First-principles data

Task: estimate the HSE06 result for the manganese-sulfur pair (Mn(Ga)–S(N)) in gallium nitride (GaN) (charge +1, spin 2, about Cs symmetry, nucleus: Ga with 4 N at 1.93 to 1.96 Å, 2.95 Å from the atom with the most spin) (remark: the isotropic part lacks core polarization).
Answer: isotropic ⁶⁹Ga hyperfine coupling a 13.4 MHz and axial ⁶⁹Ga hyperfine coupling b (A∥ = a + 2b) 0.93 MHz